- single cesium atom on free-standing graphene with a four-atom vacancy centred on one C with its three neighbours, its 6 edge atoms each bonded to one H: RPBE on r2SCAN+rVV10 geometries (remark: not checked against measurements) out-of-plane migration barrier through the layer from the landing site 3.07 eV
- BuSH adsorbed on Ru(0001), with a quarter layer of O in hcp hollows (2×2), undissociated, 0.99 molecules/nm²: r2SCAN+rVV10 d$_{min}$(S_ads-Ru_surf) 2.40 Å, shortest H-bond distance r(H···O), adsorbate S-H donor 2.27 Å, largest change in S-C bond length on adsorption 0.022 Å, largest change in C-H bond length on adsorption 0.014 Å, largest change in S-H bond length on adsorption 0.010 Å